Pt2PBr (space group R3m), 2D form, 2-layer by DFT (PBE) (remark: doubtful) → electron affinity χ 5.12 eV
(11-20) ordered AlP0.5As0.5 surface (space group R3m), 6.0 Å slab by PBE+D3(BJ) → electron affinity χ 5.21 eV